Mg2Au3Zn2 (Cmmm)
functional: r²SCAN
hyperbolic bandwidth: 0.00 eV
average interband ε₂ between 800 and 2500 nm: 38

CsRb2Pa3S8 (Cm)
functional: r²SCAN+rVV10
Pa-6d N(EF) per eV per Pa atom: 0.11
Pa-5f N(EF) per eV per Pa atom: 1.59
S-3p N(EF) per eV per S atom: 0.019

BaNp2F11 (Ima2)
functional: r²SCAN+U
NN Np–F separation: 2.07 Å
NN Ba–F separation: 2.59 Å

ErSb2O4Cl (P4/mmm)
functional: r²SCAN shifted to the HSE06 gap
refractive index at 589 nm (E ⊥ c): 2.44
refractive index along the c axis at 589 nm: 2.38

SrYIn (P4/nmm)
functional: r²SCAN
magnetic moment per atom: 0.00 μB per atom

CoSnS (P21/c)
functional: HSE06
theoretical Eg^dir: 0.73 eV
theoretical energy gap including spin-orbit interaction: 0.42 eV
theoretical direct gap Eg,dir with spin-orbit coupling included: 0.73 eV

LaMn2SiN (Cmcm)
functional: r²SCAN
bulk modulus: 96 GPa

CsCr3S3 (P6_3/m)
functional: r²SCAN
valence-band separation Ev1 − Ev2 within the VBM spin channel: 0.00 eV

Mg2Pt (Pnma)
functional: r²SCAN
worst-axis resistivity scaling figure of merit ρ0 × λ: 14.4 ×10⁻¹⁶ Ω m²

YAu2Zn4 (P42/mnm)
functional: r²SCAN
mean atomic volume: 17.6 Å³ per atom

SrTiNiP2 (I-4m2)
functional: r²SCAN
DOS at the Fermi level: 0.099 per eV per atom

C8H10N4Se2 (C2/c)
functional: r²SCAN+rVV10 shifted to the HSE06 gap
RI (long-wavelength limit): 1.90
electronic contribution to the dielectric constant: 3.62
refractive index n (λ = 589 nm): 1.99
optical anisotropy Δn in the long-wavelength limit: 0.115
birefringence (λ = 589 nm): 0.203
Vd: 11

NaTlZnF6 (P-31c)
functional: r²SCAN shifted to the HSE06 gap
RI (long-wavelength limit): 1.51
electronic contribution to the dielectric constant: 2.28
refractive index n (λ = 589 nm): 1.53
optical anisotropy Δn in the long-wavelength limit: 0.051
birefringence (λ = 589 nm): 0.054
Vd: 52

Ba2CePaO6 (Fm-3m)
functional: r²SCAN
NN Pa–O separation: 2.17 Å
NN Ce–O separation: 2.33 Å
NN Ba–O separation: 3.18 Å

C12H9BrN2O (P-1)
functional: r²SCAN+rVV10 shifted to the HSE06 gap
RI (long-wavelength limit): 1.86
electronic contribution to the dielectric constant: 3.47
refractive index n (λ = 589 nm): 1.93
optical anisotropy Δn in the long-wavelength limit: 0.592
birefringence (λ = 589 nm): 0.701
Vd: 15

La3RuBi (Pm), 99Ru Mössbauer spectrum
functional: r²SCAN+rVV10
mean IS (vs. metallic Ru): 0.05 mm/s